## F6NaPtRb [P312]
GW (G₀W₀@r2SCAN) results
calculated widest gap near the Fermi level: 7.533 eV
calculated gap between filled and empty levels: 7.533 eV

## GeMgP2 [I-42d]
DD-r2SCANH results
calculated widest gap near the Fermi level: 2.286 eV
calculated gap between filled and empty levels: 2.286 eV
measured: GeMgP2 (sphalerite, F-43m): band gap = 2.0 eV

## H6Li4Ru [R-3c], neutral V(Li) center (8-fold site), 44 atoms per supercell
HSE06 hybrid DFT results
remark: doubtful: the cell's symmetry or starting geometry may have kept it from a lower structure
calculated widest gap near the Fermi level: 2.174 eV
calculated gap between filled and empty levels: 0.590 eV
largest spin moment on one atom: 0.280 μB

## baddeleyite-type O2Ti, W(Ti) center, 1 of 8 replaced
MN15 results
calculated widest gap near the Fermi level: 2.534 eV
net spin moment of the cell: 2 μB
largest spin moment on one atom: 1.381 μB
measured: O2Ti (TiO2(B)): band gap = 3.0 eV (n-type)

## ordered Sc0.75In0.25N [Pm-3m]
DFT-LDA results
calculated widest gap near the Fermi level: 0.360 eV
calculated gap between filled and empty levels: 0.360 eV

## Ca2O6SrTe [R-3]
HSE06 hybrid DFT results
calculated widest gap near the Fermi level: 5.289 eV
calculated gap between filled and empty levels: 5.289 eV

## Al2As5BGa2 [R3m], Ge(Al) center (site 2 of 2), 1 of 8 replaced
TM results
calculated widest gap near the Fermi level: 0.343 eV
calculated gap between filled and empty levels: 0.000 eV

## HfSnS4 [C2/m], Bi substituting for Sn, 1 in 6
DFT-LDA results
calculated widest gap near the Fermi level: 0.429 eV
calculated gap between filled and empty levels: 0.000 eV